First-principles data

Within rev-vdW-DF2//r2SCAN+rVV10, the etch step (*Ge)GeCl3 + *Ge-Cl → *Ge-*Ge + GeCl4(g), where the two that stay were already bonded before the step (GeCl4 leaving, with a neighbour's Cl; once the site has reacted with 2 Cl2) on (2×1) Ge(100) with Cl on every dimer atom, one each (1.28 nm² supercell) (remark: r2SCAN+rVV10 missed its lab check on barriers; includes a rearrangement after desorption; includes the strain of a crowded layer) is found to have an overall barrier including desorption (largest rise from any state to a later one) of 0.21 eV. The mean line of the regular O atoms 3 to 5.5 Å from the metal in the amorphous Al2O3 in a stack of sandwich of non-crystalline Al2O3 between tungsten (110) slabs enriched in oxygen by 6.2 atoms per nm² was studied in LAK ΔSCF on r2SCAN geometries (remark: one small model of the interface; the stack has a lower, rebuilt form; the oxide's binding energies are probably too high), where its O 1s BE (vs. E_F, calibrated to one measured line) equals 532.12 eV. Within r2SCAN+rVV10 + spin-orbit coupling, a vacancy of Se beside a vacancy of Se in free-standing monolayer PdSe2 (pentagonal) (remark: such values missed their lab check) is found to have an E(-2/-1) - E_VBM of 2.22 eV, an E_CBM - E(-2/-1) of -0.62 eV and an ε(-1/-2) vs. vacuum of -3.38 eV. Within transition-state theory on optB88-vdW//r2SCAN+rVV10, dichlorobis(cyclopentadienyl)hafnium adsorbed on amorphous Si3N4 with surface densities of 4.3 NH2 and 4.3 NH per nm² (surface cell area 1.16 nm²) (remark: not checked against measurements; one patch of a glass that a learned potential made; the reference surface relaxed to a lower form; the slab has a lower form) is found to have an Arrhenius desorption activation energy of the intact molecule at 250 °C of 0.97 eV, a log10(k_des/s⁻¹) for molecular desorption at 150 °C of 6.2, a log10(k_des/s⁻¹) for molecular desorption at 250 °C of 8.4, a log10(k_des/s⁻¹) for molecular desorption at 350 °C of 9.9 and a log10(k_des/s⁻¹) for molecular desorption at 450 °C of 11.0. Within optB88-vdW//rev-vdW-DF2, Ti(CH3)2Cp2 adsorbed on Si-terminated TiSi(210) (axes b < c < a) (remark: the same calculation in rev-vdW-DF2 missed its lab check) is found to have an adsorption energy (negative values indicate binding) of -1.18 eV and a formation energy referenced to solid Ti and gas-phase CH4 and H2 of 10.10 eV. Within r2SCAN+rVV10, the reaction GeH2(g) + Cl* → GeH2Cl* (insertion in a surface bond) at a surface Si atom on chlorine-terminated Si(110) surface (1.25 nm² supercell) (remark: includes the strain of a crowded layer) is found to have a Ge-Si internuclear distance across the new bond in the optimized product structure of 2.39 Å and a Ge-Cl internuclear distance across the new bond in the optimized product structure of 2.18 Å. Within detailed balance with unit sticking on r2SCAN+rVV10//rev-vdW-DF2, SiI2 adsorbed on the Ni/Si-terminated NiSi(111) surface (remark: the same calculation in rev-vdW-DF2 missed its lab check on binding energies; the surface itself rearranges; a bond is so stretched that an adsorbate may be little more than its pieces; some starts fell apart, so it may be short-lived) is found to have a log10(k_des/s⁻¹) at 200 °C of -17.2, a log10(k_des/s⁻¹) at 300 °C of -11.2 and a log10(k_des/s⁻¹) at 400 °C of -7.0. Hf0.5Zr0.5O2 (Pca2₁) doped with Te at 12.5% of the cation sublattice (zero stress, single Hf14Zr14Te4O64 SQS, homogeneous polarization switching via Pbcm, O ions crossing the cation planes) was studied in HSE06 on r2SCAN+rVV10 geometries, where its calculated band-gap energy (at the transition state) equals 4.44 eV. One Ne atom in amorphous silicon oxycarbide with 9% C and no H (modelled as Si42C10O64) (at one cell's lowest site, centred 2.92 Å from the nearest atom of the undisturbed glass, closest contact Ne to O 2.92 Å, at rest) was studied in r2SCAN+rVV10 (remark: the glass is a bond-switching model), where its highest harmonic frequency from the guest-only partial Hessian equals 70 cm-1, its 2nd highest harmonic eigenfrequency of the guest with the glass immobilised equals 50 cm-1 and its ω_harm of the guest (3rd highest mode, fixed host) equals 30 cm-1. the gas-phase ion-pair formation e⁻ + NH2Br → NHBr⁺ + H⁻ + e⁻ was studied in CCSD(T)//ωB97X-D3(BJ) (remark: not checked against measurements; a ground state's spin is unsure), where its thermochemical onset at 0 K equals 13.44 eV. Within rev-vdW-DF2, Al(CH3CH(CH2)CH3)(EtCp) adsorbed on Al/Co-terminated CoAl(110) (remark: this method missed its lab check; the program warned about an electronic state) is found to have a formation energy referenced to solid Al and gas-phase CH4 and H2 of 6.41 eV. Within PBEsol, the [1-10] step on the (110) surface of MoSi2 (C11b structure, unreconstructed, one layer high, from the vicinal (2 2 -1) surface with terraces 15.6 Å wide, lowest-energy edge termination in PBEsol at midway chemical potentials, whose least coordinated atom is Si with 5 neighbours, with 1 more Si atom per period than the crystal and its terraces would have) (remark: the same calculation in r2SCAN+rVV10 missed its lab check) is found to have a formation energy per step period at the center of the chemical potential range bounded by the pure elements of 167 meV, an E_step per unit length (μ midway between the pure-element limits) of 36.9 meV/Å, an E_step per period (Mo-rich, μ_Mo = μ of pure Mo) of 619 meV and an E_step per period (Si-rich, μ_Si = μ of pure Si) of -286 meV.